DFT results

Compound & Space group & System & Method & Result \\
\hline
Ba4Se2IBr & P2/m & neutral H interstitial, 32-atom cell & r2SCAN+SOC & DOS near E$_{F}$ (about ±0.4 eV) 0.422 states/eV per atom \\
WPt2 & Immm & Bi substituting for W, 1 in 9 & DFT (PBEsol) & substitutional energy 2.49 eV \\